Computed values

Formula & System & Method & Remark & Result \\
\hline
reaction MoCp(CO)2(NO)* + O* → MoCp(CO)(NO)* + CO2* on Mo(110) precovered with 4.6 O per nm² & 1.75 nm² cell & harmonic transition-state theory on rev-vdW-DF2 & this method missed its lab check on clean surfaces' barriers; the barrier may be too high, as the path starts above the reactants' lowest state; may be too fast, as any rise to the separated fragments isn't counted & log10 k_fwd (s⁻¹ per site, unit coverages) at 200 °C -20.2; log10 k_fwd (s⁻¹ per site, unit coverages) at 300 °C -14.3; log10 k_fwd (s⁻¹ per site, unit coverages) at 400 °C -10.2 \\
the reaction SiHF* → SiH* + F* on Co/Si-terminated CoSi2(110) & - & harmonic transition-state theory on r2SCAN+rVV10//rev-vdW-DF2 & the same calculation in rev-vdW-DF2 missed its lab check on barriers & log10 of the forward rate constant in s⁻¹ at 200 °C 5.0; log10 of the forward rate constant in s⁻¹ at 300 °C 6.3; log10 of the forward rate constant in s⁻¹ at 400 °C 7.2; base-10 logarithm of the per-site reverse rate constant in s⁻¹ at 300 °C and unit coverages 2.9 \\
surface reaction HCHO_ads → HCO_ads + H_ads on Ru(0001) with 2.0 × 10¹⁴ cm⁻² of preadsorbed CH₂CHCHCH₂ & 1.02 nm² cell & harmonic transition-state theory on r2SCAN+rVV10//rev-vdW-DF2 & the same calculation in rev-vdW-DF2 missed its lab check on clean surfaces' barriers & log10 of the forward rate constant in s⁻¹ at 200 °C 12.8; log10 of the forward rate constant in s⁻¹ at 300 °C 12.9; log10 of the forward rate constant in s⁻¹ at 400 °C 12.9 \\
surface reaction Hf(NH)I₃_ads → Hf(NH)I₂_ads + I_ads on HfN(100), Hf/N termination & - & harmonic transition-state theory on r2SCAN+rVV10//rev-vdW-DF2 & the same calculation in rev-vdW-DF2 missed its lab check on barriers & log10 of the forward rate constant in s⁻¹ at 200 °C 5.7; log10 of the forward rate constant in s⁻¹ at 300 °C 6.9; log10 of the forward rate constant in s⁻¹ at 400 °C 7.8; base-10 logarithm of the per-site reverse rate constant in s⁻¹ at 300 °C and unit coverages 9.5 \\
dissociation of adsorbed IrO(hfac) into adsorbed Ir(hfac) and adsorbed O on Ir(100) & hfac: hexafluoroacetylacetonate & harmonic transition-state theory on rev-vdW-DF2 & this method missed its lab check on barriers; the barrier may be far too high, as the path may not begin at the reactant's lowest pose & log10 of the forward rate constant in s⁻¹ at 200 °C 4.9; log10 of the forward rate constant in s⁻¹ at 300 °C 6.2; log10 of the forward rate constant in s⁻¹ at 400 °C 7.2; base-10 logarithm of the per-site reverse rate constant in s⁻¹ at 300 °C and unit coverages 6.0 \\
the reaction cyclo[CH2CH2CH2CH2CH]* → cyclo[CH2CH2CH2CHCH]* + H* on Al-terminated Ni2Al3(10-11) & - & harmonic transition-state theory on optB88-vdW//rev-vdW-DF2 & the same calculation in rev-vdW-DF2 missed its lab check on barriers & log10 of the forward rate constant in s⁻¹ at 200 °C 2.8; log10 of the forward rate constant in s⁻¹ at 300 °C 4.7; log10 of the forward rate constant in s⁻¹ at 400 °C 5.9; base-10 logarithm of the per-site reverse rate constant in s⁻¹ at 300 °C and unit coverages 1.2 \\
AlH₃(N(CH₃)₃)* dissociation to AlH₃* and N(CH₃)₃* on a rhodium (111) surface precovered with 11.9 Al nm⁻² & 1.01 nm² cell & harmonic transition-state theory on r2SCAN+rVV10//rev-vdW-DF2 & the same calculation in rev-vdW-DF2 missed its lab check on clean surfaces' barriers; the barrier may be too high, as the path starts above the reactants' lowest state; the saddle has no imaginary mode on a rigid slab; the surface itself rearranges; the layer rearranges into a higher form than its reference, and a lower one may exist; the search may have missed a lower arrangement of the layer; the saddle is mainly another motion than the bond's breaking; the slab's lower magnetic state isn't used; may be too fast, as any rise to the separated fragments isn't counted; further bonds break past the saddle & log10 of the forward rate constant in s⁻¹ at 200 °C 9.0; log10 of the forward rate constant in s⁻¹ at 300 °C 9.5; log10 of the forward rate constant in s⁻¹ at 400 °C 9.9; log10 of the reactive sticking coefficient at 300 °C 0.0 \\
elementary step AlH₂Cl* → AlH₂* + Cl* on D0₂₃-type ZrAl₃(110) with Al termination & - & harmonic transition-state theory on RPBE//rev-vdW-DF2 & - & log10 of the forward rate constant in s⁻¹ at 200 °C 8.7; log10 of the forward rate constant in s⁻¹ at 300 °C 9.4; log10 of the forward rate constant in s⁻¹ at 400 °C 9.9; base-10 logarithm of the per-site reverse rate constant in s⁻¹ at 300 °C and unit coverages 10.7; log10 of the reactive sticking coefficient at 300 °C 0.0 \\
decomposition of IrCl(CO)₃* to IrCl(CO)₂* + CO* on CH₃-covered Al/Ir-terminated IrAl(110) at 5.9 CH₃/nm² & 1.02 nm² cell & harmonic transition-state theory on r2SCAN+rVV10//rev-vdW-DF2 & the same calculation in rev-vdW-DF2 missed its lab check on clean surfaces' barriers; may be too fast, as any rise to the separated fragments isn't counted & log10 of the forward rate constant in s⁻¹ at 200 °C 9.2; log10 of the forward rate constant in s⁻¹ at 300 °C 9.8; log10 of the forward rate constant in s⁻¹ at 400 °C 10.2; common logarithm of the reaction probability per surface collision from the gas phase at 300 °C, layer blocking not included 0.0 \\
SiH₂SiH₂* → 2 SiH₂* on Cl-precovered, Si-terminated Mo₃Si(110) (4.4 Cl nm⁻²) & 1.35 nm² cell & harmonic transition-state theory on RPBE//rev-vdW-DF2 & the barrier may be too high, as the path starts above the reactants' lowest state; no saddle was found on the path & log10 of the forward rate constant in s⁻¹ at 200 °C 6.3; log10 of the forward rate constant in s⁻¹ at 300 °C 7.6; log10 of the forward rate constant in s⁻¹ at 400 °C 8.5; base-10 logarithm of the per-site reverse rate constant in s⁻¹ at 300 °C and unit coverages 5.9 \\
bond scission of adsorbed CH₂CH₂I that gives C₂H₄* and I* on platinum (111) & - & harmonic transition-state theory on RPBE//rev-vdW-DF2 & - & log10 of the forward rate constant in s⁻¹ at 200 °C 12.6; log10 of the forward rate constant in s⁻¹ at 300 °C 12.7; log10 of the forward rate constant in s⁻¹ at 400 °C 12.8; base-10 logarithm of the per-site reverse rate constant in s⁻¹ at 300 °C and unit coverages 1.1 \\
Al(C₂H₅)₂* → Al(C₂H₅)* + C₂H₅* on Al/Ru-terminated RuAl(110) & - & harmonic transition-state theory on rev-vdW-DF2 & this method missed its lab check on barriers & log10 of the forward rate constant in s⁻¹ at 200 °C 12.4; log10 of the forward rate constant in s⁻¹ at 300 °C 12.4; log10 of the forward rate constant in s⁻¹ at 400 °C 12.4; base-10 logarithm of the per-site reverse rate constant in s⁻¹ at 300 °C and unit coverages 9.3 \\